- NbO8V2W [Cmm2, #35], under biaxial strain of +2.4% in the (100) plane: GGA-PBE net magnetic moment 0.25 μB per atom
- Fe2GaO4 [Imma, #74]: GGA-PBE net magnetic moment 0.06 μB per atom [observed: Fe2GaO4 (spinel, Fd-3m): saturation moment per atom = 0.679 μB (quenched)]
- B2Mn2Pt5Sc [P4/mbm, #127]: GGA-PBE net magnetic moment 0.00 μB per atom
- ordered Ru2Ge0.5Si0.5 [P-6m2, #187]: r²SCAN net magnetic moment 0.44 μB per atom